Calculated properties

| Formula | Case | Theory | Remark | Result |
|---|---|---|---|---|
| amorphous In-Ga-Zn oxide (In:Ga:Zn = 2:2:1) | O atom (bonded to 2 Ga and 1 Zn; 2.89 Å from the defect) at interstitial H (charge -1; as a hydroxyl; nearest metals Ga at 2.3 Å, In at 2.7 Å, Ga at 2.9 Å, In at 2.9 Å and Ga at 2.9 Å) | r2SCAN meta-GGA | not checked against measurements; a learned potential made the glass; metals trap two of the electrons, and in HSE06 such forms are almost never as stable as charge +1; without the cell's charged background, about 0.2 eV higher per unit of positive charge; with the core hole its sign may differ | initial-state chemical shift of the O 1s binding energy from its mean in the defect-free film 0.55 eV; defect-induced initial-state shift in the O 1s binding energy of the same atom 0.06 eV |
| gaseous Mo(NtBu)Me2⁻ | anion of: (tert-butylimido)dimethylmolybdenum | ωB97M-V//ωB97X-D3(BJ) | a ground state's spin is unsure | ground-state spin multiplicity (2S + 1) 2 |
| polar orthorhombic (Pca21) Hf0.5Zr0.5O2 with Er on 6.25% of the cation sites and compensating vacancies on 1.56% of the O sites | stress-free, one quasi-random Hf15Zr15Er2O63 cell, uniform polarization reversal with oxygen crossing the cation planes, through Pbcm | DFT (PBEsol) | the same calculation in r2SCAN+rVV10 missed its lab check; real films switch at far lower fields | intrinsic Ec from the steepest slope of the path (forward) 17.6 MV/cm; intrinsic coercive field from the maximum slope of the switching path, backward 16.5 MV/cm |
| clean (-111)-oriented slab of monoclinic ZrO₂ | etch step *Zr + *OH + HBr(g) → *Zr-Br + H2O(g) (HBr turning OH into H2O; once the site has reacted with 1 HBr), 1.33 nm² supercell | r2SCAN+rVV10 | - | length of the Zr–Br bond formed in the reaction, in the product geometry 2.73 Å |
| second intermediate in Si–O bond cleavage of Si(OH)F₂-OSiH₃ (SiO₂ cluster model) by H₃PO₄ in water | 3 further explicit waters, etchant at 1 mol/L, associative path; at this point: adduct | B3LYP-D4/C-PCM | - | Si-O bond distance (bond to the leaving group) 1.917 Å |
| (101) surface of α-cristobalite SiO₂ bearing 2.4 trimethylsiloxy and 2.4 OH groups per nm² | etch step (*O)Si(CH3)3 + SF4(g) → (*O)SiF(CH3)2 + CH3(SF3)(g) (SF4 replacing CH3), 1.63 nm² supercell | r2SCAN+rVV10 | not checked against measurements; a better way to the gas may need less | energy of the desorbed gaseous product relative to its adsorbed state 0.60 eV |
| zinc-blende Ge₀.₅Si₀.₅ | Be atom occupying a Ge lattice site (BeGe), ordered model, q = -2, n_def = 1×10²⁰ cm⁻³, without phonon-carrier scattering | PBEsol (partly with r2SCAN force constants) + T-matrix and Boltzmann transport | the same calculation in r2SCAN missed its lab check on dopants that give free carriers; from a small supercell, whose images affect the defect strongly; the real, disordered material conducts heat much less well | ⟨τph-def⁻¹⟩ at 0.5 THz (mass difference only) 0.0089 ns⁻¹; ⟨τph-def⁻¹⟩ at 1 THz (mass difference only) 0.14 ns⁻¹; ⟨τph-def⁻¹⟩ at 1.5 THz (mass difference only) 0.72 ns⁻¹; ⟨τph-def⁻¹⟩ at 2 THz (mass difference only) 2.7 ns⁻¹; ⟨τph-def⁻¹⟩ at 3 THz (mass difference only) 26 ns⁻¹; ⟨τph-def⁻¹⟩ at 4 THz (mass difference only) 62 ns⁻¹ |
| interstitial oxygen in a stack of amorphous HfO₂ sandwiched between TiN(111) electrodes with 5.2 more O atoms per nm² | electrode side of interface 1, 2.5 Å from the interface, 8.6×10¹³ /cm² | DFT (PBEsol) | one site in one model; only metastable here | atoms-in-molecules (AIM) net charge on the oxygen atom -1.16 e |
| amorphous Al₂O₃ with 7.2 OH per 100 Å² of surface | reaction [C6H5N]H* + MoCp2H2 → [C6H5N]MoH(C5H5)2* + H2 (MoCp2H2 = bis(cyclopentadienyl)dihydridomolybdenum) at a full inhibitor layer of aniline (bound by aniline + OH* → C6H6N* + H2O; 4.5 per nm²), surface cell area 1.11 nm² | optB88-vdW//r2SCAN+rVV10 | not checked against measurements; from a constrained structure, not a true saddle; one patch of a glass that a learned potential made; the slab has a lower form | transition-state energy referenced to the reactants at infinite separation 5.55 eV; barrier height measured from the adsorbed state 6.19 eV |
| [Sn(C₃H₄N₂)(OH)(H₂O)₂]⁺ dissolved in water | distorted seesaw, singlet, ligand bound by 1 ring N, protonated at ring N; ligand, in any protonation state: pyrazole | ωB97M-V/SMD//B3LYP-D4 with no outer waters | - | Sn–ligand Wiberg bond order (ring N donor) 0.44; tin–hydroxo Wiberg bond order (WBO) 0.64; minimum tin–water Wiberg bond index 0.21; largest Sn–water Wiberg bond order 0.22 |
| amorphous In-Zn oxide (In:Zn = 1:2) | In atom (bonded to 5 O; 3.92 Å from the defect) at an O vacancy (charge 0; the missing O was bonded to 1 In and 3 Zn; nearest metals In at 1.9 Å, Zn at 2.0 Å, Zn at 2.5 Å, Zn at 2.6 Å and Zn at 3.3 Å) | HSE06 on r2SCAN geometries | such values missed their lab check, which had only other elements; a learned potential made the glass; the structure isn't a minimum in HSE06; includes a lasting rearrangement of the glass; the sign means little, as η is near 1 | ¹¹⁵In NMR quadrupolar coupling parameter C_Q 179 MHz |
| amorphous InZnO_x (In/Zn = 1/1) | In atom (bonded to 5 O; 2.98 Å from the defect) at interstitial H (charge +1; as a hydroxyl; nearest metals Zn at 2.2 Å, Zn at 2.4 Å, Zn at 2.5 Å, In at 2.6 Å and In at 2.7 Å) | r2SCAN meta-GGA | such values missed their lab check, which had only other elements; a learned potential made the glass; includes a lasting rearrangement of the glass | ¹¹⁵In NMR quadrupolar coupling parameter C_Q -356 MHz; EFG tensor asymmetry 0.80 |
| TeF₃⁻ + F dissociation channel of electron attachment to an isolated TeF₄ molecule | - | ωB97M-V//ωB97X-D3(BJ) | not checked against measurements | thermodynamic threshold energy at 0 K 1.30 eV |
| interstitial H near the interface of nitrided SiO2 on 4H-SiC(11-20) | 5.5 Å into the amorphous SiO2 from interface 1, bonded to 1 O at charge +1, bonded to 1 Si at charge -1 | HISS | one site in one model; its depth differs with its charge; the same calculation in HSE06 missed its lab check | thermodynamic charge-state transition energy (+1/-1) measured from the valence band top of 4H-SiC 2.28 eV |
| electron-induced loss of a singly charged oxygen cation from gas-phase RuOF leaving neutral RuF and 2 free electrons | - | PBE0-D3(BJ)//ωB97X-D3(BJ) | not checked against measurements; a ground state's spin is unsure | thermodynamic threshold energy at 0 K 18.72 eV |
| loss of one F atom from adsorbed AlF₃ to the Mo(111) surface, leaving AlF₂* and F* | - | RPBE//rev-vdW-DF2 | - | activation energy from the adsorbed reactant 0.79 eV; energy of the activated complex relative to the reactant in the gas phase -1.73 eV |
| initially bare Ni(100), after adsorbing 12.5 H per nm² | reaction H(g) → H(surface), 0.96 nm² cell | RPBE//r2SCAN+rVV10 | r2SCAN+rVV10 missed its lab check; its electronic state is in doubt | integral reaction energy at this coverage, averaged from zero coverage -2.66 eV |
| gaseous Ru(C12H27P)2(C3H5O3)2(CO)2 (C12H27P has SMILES CCCCP(CCCC)CCCC, C3H5O3 has SMILES COCC(=O)[O-]) | from the crystal with space group C2/c, 2 formula units per primitive cell | rev-vdW-DF2 | - | μ 0.65 D; mean distance between bonded ruthenium and carbon atoms 1.868 Å; mean distance between bonded ruthenium and oxygen atoms 2.109 Å; mean distance between bonded ruthenium and phosphorus atoms 2.396 Å |
| centrosymmetric orthorhombic (Pbcn) HfO₂ with Si dopants on 6.25% of the metal sites | epitaxial constraint: polar phase (001), biaxial strain -3%, orientation of lowest energy for this phase, 1 SQS, Hf₃₀Si₂O₆₄ | r2SCAN+rVV10 | - | ECN of Si 5.8; average first-shell bond length of Si 1.819 Å; ECN of Hf 5.8; average first-shell bond length of Hf 2.074 Å; ECN of O 2.8; average first-shell bond length of O 2.045 Å |
| gas-phase reaction ZnH(NMe2) → ZnH + NMe2 | - | a collision-limit estimate on CCSD(T)//PBE0-D3(BJ) | not checked against measurements | upper bound on log10(k∞/s⁻¹) at 200 °C -16.3; upper bound on log10(k∞/s⁻¹) at 300 °C -10.3; upper bound on log10(k∞/s⁻¹) at 400 °C -6.1 |
| Si₂Cl₆ on pristine rutile-type SnO₂(110) | adsorbed as the whole molecule, 0.78 per square nanometre | r2SCAN+rVV10 | not checked against measurements; depends on the slab's thickness; at best metastable, as a reacted form is lower in r2SCAN+rVV10 | adsorption energy (negative if bound) -1.04 eV |
| Si₃₀C₁₀O₅₅H₃₀ model of organosilicate glass (SiCOH) with a methyl-to-silicon ratio of 1:3 | reaction Si-CH3 + HF → Si-F + CH4 of one molecule with one Si-CH3 bond, minimum over the sampled bonds of this type | r2SCAN+rVV10 | this method missed its lab check on reaction energies; the glass is a bond-switching model | reaction energy (relative to the gas-phase molecule and pristine glass, by-product in the gas phase, negative if exothermic) -1.66 eV |
| PH_ads → H_ads + P_ads on RuAl(100), Al-terminated | - | RPBE//rev-vdW-DF2 | - | activation energy from the adsorbed reactant 0.11 eV |
| amorphous In-Ga-Zn-O (In:Ga:Zn = 2:1:1) | O atom (bonded to 3 In and 1 Zn; 3.32 Å from the defect) at an O vacancy holding one H (charge +1; as H on metal; the missing O was bonded to 1 Ga and 2 Zn; nearest metals Ga at 1.9 Å, Zn at 2.0 Å, Zn at 2.8 Å, Zn at 3.0 Å and Zn at 3.3 Å) | r2SCAN meta-GGA | not checked against measurements; a learned potential made the glass; without the cell's charged background, about 0.2 eV higher per unit of positive charge; with the core hole its sign may differ | initial-state chemical shift of the O 1s binding energy from its mean in the defect-free film -0.07 eV; defect-induced initial-state shift in the O 1s binding energy of the same atom 0.18 eV |
| L21 ScAg₂In | r2SCAN-relaxed structure | r2SCAN + Boltzmann transport with a constant mean free path | this method missed its lab check; the mean Hall coefficient's sign depends on the scattering that is assumed; the bands' parts of the mean Hall coefficient nearly cancel, so unequal scattering could change even its sign | normal Hall coefficient at 295 K (low field, negative for n-type conduction) 0.986 ×10⁻¹⁰ m³/C |
| adsorbate-free monoclinic HfO₂(001) surface | ordered monolayer of the sulfonic acid C12H26O3S (R-SO3H → RSO3* + H*, R = dodecyl, H* on a surface anion), coverage 3.79 molecules nm⁻², 1 per surface cell | rev-vdW-DF2 | this kind of calculation missed its lab check | adlayer thickness from the outermost atom of the uncoated surface to that of the adsorbates, disregarding hydrogen 12.2 Å |
| Sn-doped polar orthorhombic Hf₀.₅Zr₀.₅O₂ (Pca2₁) with Sn on 12.5% of cation sites | zero stress, single Hf₁₄Zr₁₄Sn₄O₆₄ SQS, homogeneous polarization switching via the tetragonal phase | r2SCAN meta-GGA | the same calculation in r2SCAN+rVV10 missed its lab check; the tetragonal structure is no minimum here, so the path may pass by others; real films switch at far lower fields | intrinsic Ec from the steepest slope of the path (forward) 11.5 MV/cm; intrinsic coercive field from the maximum slope of the switching path, backward 11.0 MV/cm |
| amorphous-phase Si₄O₅N₂ | reaction Si-O + NH3 → Si-NH2 + H-O of one molecule with one Si-O bond, avg. over 3 typical bond sites | rev-vdW-DF2 on r2SCAN+rVV10 geometries | barely checked against measurements; a learned potential made the glass; probably about 0.2 eV too low, to judge by coupled cluster on molecules; at some sites the attacked bond doesn't fully break | ETS (vs. free gas + empty glass) 2.29 eV; ETS − E(lowest state of the molecule beside the bond) 2.13 eV |
| gas-phase dissociation TaCl2(OMe) → TaCl(OMe) + Cl | - | B2GP-PLYP-D3(BJ)//ωB97X-D3(BJ) | not checked against measurements; a ground state's spin is unsure | bond dissociation energy D_0 4.75 eV |
| gaseous RhCp(PF3) | name: (cyclopentadienyl)(trifluorophosphine)rhodium | ωB97M-V//ωB97X-D3(BJ) | - | proportion of Rh 4d character in the extra electron's orbital in the optimised anion structure 64 %; proportion of C 2p character in the extra electron's orbital in the optimised anion structure 24 %; proportion of P 3p character in the extra electron's orbital in the optimised anion structure 7 %; root-mean-square radius of the excess electron's orbital at the optimized anion geometry 1.7 Å |
| CCCC(ads) → 2 C2(ads) on Ir(111) | - | rev-vdW-DF2 | - | d(C–C) at the saddle point for the bond being cleaved 2.22 Å; absolute value of the transition-state imaginary frequency, frozen slab 300 cm-1; net atomic Bader charges summed over the adsorbate in the transition state -1.17 e; zero-point energy contribution to the forward activation barrier -0.09 eV |
| gaseous GeF2 | - | PBE0-D3(BJ) | - | coordination bond length Ge-F, central atom to ligand 1.742 Å; IAO charge on the central Ge 1.09 e; Bader charge of the central Ge atom 1.46 e |